Ti in P6/mmm, -1.2% uniaxial strain along [1-100]; hybrid DFT (HSE06) (remark: doubtful: the average over energy may be far from the value at the Fermi level itself, and can even change the other way); density of states within about 0.2 eV of the Fermi level: 0.434 states/eV per atom
titanium aluminum carbide (Ti$_{6}$Al$_{2}$C) in Fm$\bar{3}$m; DFT (r2SCAN); formation energy: -0.48 eV per atom
ordered Ga$_{2}$Sb$_{0.5}$As$_{0.5}$Bi in I$\bar{4}$; r²SCAN+SOC; volume: 28.7 Å³ per atom
YAg$_{2}$Zn$_{2}$ intermetallic in I4/mmm; SG4; lowest optical phonon at the zone centre (negative if imaginary): 102.3 cm⁻¹
ordered CdS$_{0.25}$Se$_{0.25}$Te$_{0.5}$ in P$\bar{4}$2m; hybrid DFT (HSE06); volume: 31.1 Å³ per atom
Ag$_{10}$InSn intermetallic in C2/m; DFT (PBEsol); density of states within about 0.4 eV of the Fermi level: 0.274 states/eV per atom
BaCd2PtSi in I4mm; DFT (PBEsol); elastic constant C33: 110.4 GPa; elastic constant C44: 33.27 GPa; Drude plasma energy (mean over directions): 4.293 eV; Drude plasma energy (in the basal plane): 3.649 eV; Drude plasma energy (along c): 5.354 eV; resistivity times mean free path, ρλ (mean over directions): 18.25 10⁻¹⁶ Ω m²
Sc$_{4}$CuAgGa$_{6}$ intermetallic in Fmm2; MACE-MPA-0 (machine-learned potential); volume: 17.8 Å³ per atom
strontium calcium indium oxide (Sr$_{2}$CaInO) in P4/mmm; MACE-MPA-0 (machine-learned potential); volume: 26.9 Å³ per atom
Cu$_{2}$PdSn intermetallic in P4/mmm; PET-OMAD-S (machine-learned potential); shear modulus (Hill average): 34.43 GPa; Young's modulus (Hill average): 95.07 GPa; highest zone-centre vibration of the computed cell: 216.3 cm⁻¹; energy of mixing from Pd3Sn and Cu3Sn in the Pm-3m structure: -17.30 meV/atom; Poisson's ratio (Hill average): 0.381; longitudinal speed of sound in a polycrystal: 4.199 km/s
In3N2P in P3m1; DFT-LDA; density of states within about 0.4 eV of the Fermi level: 0.076 states/eV per atom
HfTaNb in Imma, on the lattice of HfTaW; hybrid DFT (HSE06); density of states within about 0.2 eV of the Fermi level: 1.448 states/eV per atom